DFT results

According to transition-state theory with Eckart tunneling on r2SCAN-D4//ωB97X-D3(BJ), the vapor-phase conversion of GaF₃ and SiCl₃ into GaF₂ and SiCl₃F by an abstraction mechanism (remark: overstated, as the saddle lies below the reactants) has a log10 of the rate constant in cm³ molecule⁻¹ s⁻¹ (100 °C, high-pressure limit) of -9.9, a log10 of the rate constant in cm³ molecule⁻¹ s⁻¹ (200 °C, high-pressure limit) of -10.7, a log10 of the rate constant in cm³ molecule⁻¹ s⁻¹ (300 °C, high-pressure limit) of -11.3 and a log10 of the rate constant in cm³ molecule⁻¹ s⁻¹ (400 °C, high-pressure limit) of -11.8. At the r2SCAN ΔSCF on r2SCAN+rVV10 geometries level, a Hf atom (in C4H13HfN2O; bonded to O and 2 N, and to 3 O of the surface) of the adsorbed product of the step O-Hf(NMe2)3* + H2O → O-Hf(NMe2)2(OH)* + HNMe2 (earlier: Hf(NMe2)4 binds at O-H and loses NMe2 as HNMe2) on hydroxylated hexagonal La₂O₃(0001) (10.0 OH/nm²) (areal coverage of 0.83 per square nanometer) (remark: not checked against measurements; one of several forms of this termination; the surface is metastable, as it has a lower form; the product may have lower forms; less sure for a transition metal in a compound) shows an initial-state part of the Hf 4f7/2 shift (relative to Hf bonded to 4 N in gaseous Hf(NMe2)4) of -0.63 eV.